Calculated properties

- bond scission in Rh(CH2CHCH2)3* to give Rh(CH2CHCH2)2* and CH2CHCH2* on Rh(211) with a pre-existing NH adlayer of density 7.9 nm⁻², periodic surface cell of 1.78 square nanometres: harmonic transition-state theory on optB88-vdW//rev-vdW-DF2 (remark: the same calculation in rev-vdW-DF2 missed its lab check on clean surfaces' barriers; an adsorbed state may be short-lived; may be too fast, as any rise to the separated fragments isn't counted) log10 k_fwd (s⁻¹) at 200 °C 11.2, log10 k_fwd (s⁻¹) at 300 °C 11.6, log10 k_fwd (s⁻¹) at 400 °C 11.8
- amorphous oxide of Ga and Zn in the atomic ratio 1:1, Zn atom (bonded to 4 O; 3.82 Å from the defect) at an O vacancy (charge 0; the missing O was bonded to 2 Ga and 1 Zn; nearest metals Zn at 1.4 Å, Ga at 1.7 Å, Ga at 3.0 Å, Ga at 3.1 Å and Ga at 3.4 Å): DFT (r2SCAN) (remark: such values missed their lab check; a learned potential made the glass) C_Q(⁶⁷Zn) -28.4 MHz, asymmetry parameter η of the electric field gradient tensor 0.40
- amorphous InGaZnO_x (In/Ga/Zn molar ratio 3/1/2), O atom (of a hydroxyl; neighbours Zn at 2.01 Å (which has 4 O), Ga at 2.04 Å (5 O), Zn at 2.23 Å (5 O); H at 0.987 Å; 0.99 Å from the defect) at interstitial H (charge +1; as a hydroxyl; nearest metals In at 2.5 Å, Zn at 2.5 Å, Zn at 2.5 Å, Ga at 2.7 Å and Ga at 3.0 Å), broadening of 1 eV, energy axis shifted so the ZnO peak matches experiment: r2SCAN with half a core hole (remark: such values missed their lab check; a learned potential made the glass) photon energy at which the O K-edge absorption cross section first reaches 0.25 Mb 533.87 eV, absorption-weighted mean photon energy ⟨E⟩ at the O K edge from 528 to 548 eV 540.15 eV, E_peak (O K-edge XAS, peak 1 of 3) 536.5 eV, hν at the 2nd of 3 O K-edge absorption maxima 538.3 eV, O K-edge absorption peak energy (3rd of 3 peaks) 542.0 eV
- carbon on the oxygen site with added hydrogen near the interface of a-SiO2 on a-InGaZnO4, depth in a-SiO2 = 1.2 Å, relative to interface 1: HISS (remark: one site in one model; the same calculation in HSE06 missed its lab check) (0/-1) charge transition level above the VBM of amorphous InGaZnO4 3.22 eV
- the aqueous cleavage of the Si-N bond of SiF3-NHSiF3 (a cluster model of silicon nitride) by H3PO4, 3 further explicit waters, etchant at 1 mol/L, associative path: ωB97M-V/SMD//B3LYP-D4 (remark: this method missed its lab check) Gibbs free energy of the reactant complex relative to the separated reactants at 25 °C 21.8 kJ mol⁻¹, Gibbs free energy of the first transition state (Si-O bond formation and 2 H transfers) relative to the separated reactants at 25 °C 27.8 kJ mol⁻¹, Gibbs free energy of the first intermediate (adduct) relative to the separated reactants at 25 °C -19.1 kJ mol⁻¹, ΔG_TS2 relative to the free reactants (Si-O bond forming, T = 25 °C) 15.2 kJ mol⁻¹, free energy of intermediate 2 (an adduct) with respect to the isolated reactants at 25 °C 5.9 kJ mol⁻¹, Gibbs free energy change at 25 °C from the isolated reactants to the third transition state (transfer of hydrogen) 24.4 kJ mol⁻¹
- SiO2-on-silicon system with (110) substrate orientation, Si atom (bonded to 3 O at 1.58 to 1.62 Å and 1 Cl at 2.01 Å; bonded to the added Cl; 4.2 Å into the amorphous SiO2 from the interface) at a Si dangling bond (backed by three O) with added Cl (charge 0; 4.6 Å into the amorphous SiO2 from the interface) in a stack: HSE06 ΔSCF (remark: atoms' shifts narrowly missed their lab check; one small model of the interface; the frozen core made Si's shifts 12% too large in test molecules) Si 2p core-level shift relative to the same atom in the defect-free structure 0.55 eV
- Ge(111) with one H on each top Ge atom, etch step (*Ge)3Ge(OCH3) + HF(g) → (*Ge)2GeF(OCH3) + *GeH (HF breaking the Ge-Ge back bond), in-plane supercell area: 1.25 nm2: ωB97M-V//r2SCAN+rVV10 (remark: r2SCAN+rVV10 missed its lab check on barriers) forward activation barrier starting from the adsorbed reactant 2.37 eV, energy of the transition state relative to the isolated reactants 1.83 eV, reverse activation energy 1.50 eV
- ordered Mg0.5Zn0.5Se (P-4m2, no. 115), scandium incorporated on the magnesium sublattice (ScMg), atomically ordered alloy, growth limit most favourable to defect formation, scandium and magnesium chemical potentials of -2.46 and -1.29 eV, respectively, measured from the elements: r2SCAN+rVV10 with HSE06 band edges (remark: not checked against measurements) charge-state +1 formation energy (EF at the VB maximum) -1.03 eV, charge-state -1 formation energy (EF at the VB maximum) 4.89 eV, ΔHf (EF = E_VBM + Eg/2) 0.44 eV
- ordered Hf0.5Zr0.5O2 (Pc, no. 7), fluorine-nitrogen pair (FO–NO), polar orthorhombic phase, Hf and Zr in alternate (001) planes, charge -1, spin 1/2, on the O site with 1 Hf and 2 Zr at a mean 2.11 Å and the O site with 2 Hf and 2 Zr at a mean 2.19 Å, about C1 symmetry, nucleus: Hf with 7 O at 2.06 to 2.23 Å, 3.38 Å from the atom with the most spin: r2SCAN on HSE06 geometries site spin magnetisation (Voronoi-cell integration) 0.022 electrons
- the reaction cyclo[CCCH2CH2CCCH2CH]* → cyclo[CCCH2CH2CCCHCH]* + H* on Ir(100): optB88-vdW//rev-vdW-DF2 (remark: the same calculation in rev-vdW-DF2 missed its lab check) energy barrier for the surface reaction from the adsorbed initial state 1.18 eV
- pristine (110) face of RuAl, ordered monolayer of the alkyne C14H26 (R-C≡CH → RCC* + ½ H2, R = dodecyl), 3.19 × 10¹⁴ molecules/cm², 2 per cell: rev-vdW-DF2 (remark: not checked against measurements; r2SCAN+rVV10's magnetism here may be an artefact) energy change per molecule on reaction of the gas with the uncoated surface (negative if energy is released) -3.08 eV, monolayer formation energy per unit area from the uncoated surface and the gas (negative if favourable) -9.8 eV/nm², work function Φ of the uncoated substrate 4.97 eV
- initially clean Ag(111) after adsorption of 27.8 O atoms per nm², in-plane supercell area: 0.86 nm2: r2SCAN+rVV10 (remark: a rebuilt layer, which a real surface needn't reach; from a provisional projection; the slab may be too thin) average O-Ag ICOHP for added O bonded to 4 Ag (at least one of them more than 0.6 Å above the O) -1.92 eV, mean ICOBI per O–Ag bond for added O coordinated to 4 Ag and lying more than 0.6 Å below at least one of them 0.29
- amorphous Ga-Zn oxide (Ga:Zn = 1:2), O atom (neighbours Zn at 1.90 Å (which has 4 O), Zn at 1.96 Å (4 O), Zn at 2.01 Å (3 O), Zn at 2.06 Å (5 O); 3.57 Å from the defect) at an O vacancy holding one H (charge -1; as H on metal; the missing O was bonded to 1 Ga and 3 Zn; nearest metals Zn at 1.8 Å, Zn at 1.9 Å, Zn at 1.9 Å, Ga at 2.3 Å and Zn at 3.2 Å): HSE06 on r2SCAN geometries (remark: such values missed their lab check; a learned potential made the glass; metals trap two of the electrons, and in HSE06 such forms are almost never as stable as charge +1) C_Q (e²qQ/h) of ¹⁷O -1.72 MHz, asymmetry parameter η of the electric field gradient tensor 0.68
- amorphous oxide of In and Zn in the atomic ratio 1:2, Zn atom (bonded to 4 O; to 5 O without the defect; 3.61 Å from the defect) at an O vacancy holding one H (charge +1; as H on metal; the missing O was bonded to 3 In and 2 Zn; nearest metals Zn at 1.9 Å, In at 2.1 Å, In at 2.5 Å, In at 2.7 Å and Zn at 2.7 Å): HSE06 on r2SCAN geometries (remark: such values missed their lab check; a learned potential made the glass) C_Q(⁶⁷Zn) -22.6 MHz
- equiatomic iron-cobalt (Pm-3m, no. 221), sheared along [-1-11] on (112), cell otherwise free to relax: RPBE true stress in shear at 1.4% strain 0.91 GPa, true stress in shear at 3.5% strain 2.23 GPa, true stress in shear at 7% strain 4.16 GPa, true stress in shear at 10.5% strain 5.70 GPa, true stress in shear at 14% strain 6.79 GPa, true stress in shear at 17.5% strain 7.39 GPa
- a free-standing (0001) film of 7 cation layers cut from wurtzite (P63mc) AlN, 2×2 cell, with 3 × (OH⁻ added on the positive face and H⁺ added on the negative face), doped with 1 La for Al per 33 Å² cell, dopants in the middle layers: r2SCAN+rVV10 (remark: not checked against measurements) average change in bond vectors upon doping, cation layer 7 counted from the polarization-positive face 0.01 Å